Calculated properties

formula & space group & system & functional & remark & result \\
\hline
3C-SiC & F-43m & F on C's site, in its lowest form at each charge & DFT-HSE06 & not checked against measurements & defect level E(+2/+1) − Ev, hydrostatic strain with ΔV/V₀ = -1.5% 1.187 eV; defect level E(+2/+1) − Ev, hydrostatic strain with ΔV/V₀ = +1.5% 1.221 eV; charge transition level ε(+2/+1) relative to the VBM at +2% biaxial strain in the (001) plane, most favorable defect orientation 0.952 eV; (+2/+1) charge transition level above the VBM at +1% strain under uniaxial stress along [110], most favorable defect orientation 1.126 eV \\
m-HfO2 & - & Cu substituting for Hf, minimum-energy configuration at every charge state & DFT-HSE06 & the spin is unsure; the supercell may bias an open shell's anisotropy; not checked against measurements & defect level E(-1/-2) − Ev, hydrostatic strain with ΔV/V₀ = -1.5% 1.603 eV; defect level E(-1/-2) − Ev, hydrostatic strain with ΔV/V₀ = +1.5% 1.407 eV; thermodynamic transition level ε(-1/-2) relative to the valence band maximum under -2% biaxial strain in the (001) plane 1.943 eV; thermodynamic transition level ε(-1/-2) relative to the valence band maximum under +2% biaxial strain in the (001) plane 1.186 eV; Fermi level above EV at which the stable charge state changes between -1 and -2, at -1% strain under uniaxial stress along [100] 1.552 eV; Fermi level above EV at which the stable charge state changes between -1 and -2, at +1% strain under uniaxial stress along [100] 1.456 eV \\
wurtzite AlN & P63mc & Mo on Al's site, in its lowest form at each charge & DFT-HSE06 & the spin is unsure; not checked against measurements & defect level E(0/-1) − Ev, hydrostatic strain with ΔV/V₀ = -1.5% 4.416 eV; defect level E(0/-1) − Ev, hydrostatic strain with ΔV/V₀ = +1.5% 4.265 eV; thermodynamic transition level ε(0/-1) relative to the valence band maximum under -2% biaxial strain in the (001) plane 4.532 eV; thermodynamic transition level ε(0/-1) relative to the valence band maximum under +2% biaxial strain in the (001) plane 4.015 eV; (0/-1) charge transition level above the VBM at -1% strain under uniaxial stress along [100], most favorable defect orientation 4.393 eV; (0/-1) charge transition level above the VBM at +1% strain under uniaxial stress along [100], most favorable defect orientation 4.289 eV \\
c-Si & - & H–Sb complex (H_i–Sb_Si), minimum-energy configuration at every charge state & DFT-HSE06 & the pair may not be bound & defect level E(+2/0) − Ev, hydrostatic strain with ΔV/V₀ = -1.5% 0.008 eV; defect level E(+2/0) − Ev, hydrostatic strain with ΔV/V₀ = +1.5% 0.079 eV; (+2/0) charge transition level above the VBM at +1% strain under uniaxial stress along [110], most favorable defect orientation 0.024 eV \\
alpha-Al2O3 & No. 167 & C–C complex (C_Al–C_Al), minimum-energy configuration at every charge state & DFT-HSE06 & the supercell may bias an open shell's anisotropy; not checked against measurements & defect level E(+4/+3) − Ev, hydrostatic strain with ΔV/V₀ = -1.5% 0.029 eV; defect level E(+4/+3) − Ev, hydrostatic strain with ΔV/V₀ = +1.5% 0.157 eV; thermodynamic transition level ε(+4/+3) relative to the valence band maximum under +2% biaxial strain in the (001) plane 0.094 eV; (+4/+3) charge transition level above the VBM at -1% strain under uniaxial stress along [100], most favorable defect orientation 0.052 eV; (+4/+3) charge transition level above the VBM at +1% strain under uniaxial stress along [100], most favorable defect orientation 0.083 eV \\